Formula; Symmetry; System; Functional; Remark; Result
ordered zinc-blende SiGe; -; Cᵢ diffusion, q = 0; RPA+ on r2SCAN's orbitals; -; barrier to long-range migration in 3D 0.77 eV
zircon-type hafnium orthosilicate; #141; Kᵢ diffusion, q = +1; DFT (r2SCAN); -; "migration barrier along [0 0 1] 0.05 eV; upper limit on E_mig for 3D diffusion 2.17 eV"
polar orthorhombic hafnia; -; Mnᵢ diffusion, q = 0, unpaired electrons: 1; hybrid DFT (HSE06); "If the spin changes on the way, to 3 unpaired electrons, the barrier in r2SCAN could be as low as 1.61 eV; If the spin changes on the way, to 3 unpaired electrons, the barrier in HSE06 could be as low as 1.47 eV; this method missed its lab check"; migration barrier along [0 0 1] 2.31 eV
rutile stannic oxide; -; Coᵢ diffusion, q = +2, unpaired electrons: 3; RPA+ on r2SCAN's orbitals; this method missed its lab check; migration barrier along [0 0 1] 0.27 eV
zinc(II) oxide; -; diffusion of Zn-site Si via Zn vacancies, q = 0; DFT (r2SCAN); -; "(0 0 1) in-plane migration barrier 2.50 eV; upper limit on E_mig for 3D diffusion 3.02 eV"
bixbyite yttria; #206; Snᵢ diffusion, q = +4; DFT (r2SCAN); -; E_mig for 3D diffusion 1.80 eV
SiO2; P3221; Zn migration by the interstitial mechanism, α-quartz, charge +2; DFT (r2SCAN); -; "migration barrier along [0 0 1] 0.10 eV; upper limit on E_mig for 3D diffusion 1.31 eV"
In2O3; -; Au migration by the interstitial mechanism, bixbyite, charge +3; hybrid DFT (HSE06); this method missed its lab check; barrier to long-range migration in 3D 1.69 eV
gallium(III) nitride; -; N vacancy diffusion, q = +3; hybrid DFT (HSE06); not checked against measurements; E_mig for a single NN jump of 3.18 Å 2.96 eV
fluorite-type calcium fluoride; -; Nᵢ diffusion, q = +1, unpaired electrons: 2; RPA+ on HSE06's orbitals; this method missed its lab check; barrier to long-range migration in 3D 0.77 eV
InP; -; Pd migration by the interstitial mechanism, zinc-blende, charge 0; hybrid DFT (HSE06); -; barrier to long-range migration in 3D 0.58 eV
cadmium telluride; -; Siᵢ diffusion, q = +2; hybrid DFT (HSE06); this method missed its lab check; barrier to long-range migration in 3D 0.78 eV
CdZn3Se4; P-43m; Zn migration by the interstitial mechanism, charge: 2, path: the easiest; HSE06 on a learned potential's paths; -; Em 0.80 eV
bulk 2H-tungsten diselenide; #194; Geᵢ diffusion, q = +2; hybrid DFT (HSE06); r2SCAN's barrier changed by -0.14 eV from the smaller supercell to the larger, so it may not be converged in the cell's size; (0 0 1) in-plane migration barrier 1.11 eV
TiO2; -; Ta migration by the vacancy mechanism, rutile, on Ti's site, paired with a vacancy of Ti, charge -3; RPA+ on r2SCAN's orbitals; this method missed its lab check; migration barrier along [0 0 1] 2.18 eV
zinc(II) selenide; -; Auᵢ diffusion, q = +1; RPA+ on r2SCAN's orbitals; this method missed its lab check; barrier to long-range migration in 3D 0.30 eV